DFT results

crystal, space group, case, theory, remark, E_f [eV atom⁻¹]
In7P4As3, "R3m, #160", "R3m chemical order, 14% hetero-pairs", r²SCAN+rVV10, doubtful: it includes the strain energy of another functional's geometry, -0.35
Pd2CuSn4, "R-3m, #166", -, GAM, -, -0.18
TiCo2, "I4_1/amd, #141", -, DFT (r2SCAN), doubtful: it includes the strain energy of another functional's geometry, -0.16
HfZr7N8O4, "Imm2, #44", -, MACE-MPA-0 (machine-learned potential), -, -2.11
CsRbI2O6, "Pm, #6", -, DFT (PBEsol), -, -1.12
RbIn2TlSe4, "P-6m2, #187", -, DFT (r2SCAN), -, -0.84
In4N2PAs, P3m1, -, MACE-MPA-0 (machine-learned potential), -, 0.06
Cu3In2Ag, "Amm2, #38", -, vdW-DF-C09, -, 0.09